Calculated properties

YSc₇ [Fm3̄m, No. 225], neutral yttrium vacancy, 32-atom simulation cell, Y-rich chemical potentials by LDA (remark: doubtful: it includes the strain energy of another functional's geometry) => defect formation enthalpy ΔHf 2.38 eV
cubic perovskite strontium ferrate(IV) [Pm3̄m, No. 221], neutral oxygen vacancy, pure-element reservoirs, 35-atom supercell by r2SCAN => defect formation enthalpy ΔHf 1.59 eV